Simulation summary

- V–Xe pair (neutral atoms, isolated), lowest-energy state found, with respect to the isolated atoms: scalar-relativistic ωB97M-V (remark: not checked against measurements) interatomic potential energy U(r) at r = 2.2 Å 1.962 eV, interatomic potential energy U(r) at r = 2.4 Å 0.918 eV, interatomic potential energy U(r) at r = 2.6 Å 0.473 eV, interatomic potential energy U(r) at r = 2.8 Å 0.284 eV, interatomic potential energy U(r) at r = 3 Å 0.195 eV